Simulation summary

compound, space group, method, result
orthorhombic Cd1 S3 Zn2, "Cmc2_1, no. 36", r²SCAN, mass density 4.41 g/cc; energy relative to competing phases 5 meV atom⁻¹; cohesive energy of the solid 3.05 eV atom⁻¹
rhombohedral Ta6 V7, "R-3m, no. 166", r²SCAN, mass density 11.83 g/cc; energy relative to competing phases 20 meV atom⁻¹; cohesive energy of the solid 6.28 eV atom⁻¹; total DOS at the Fermi energy 1.06 per eV per atom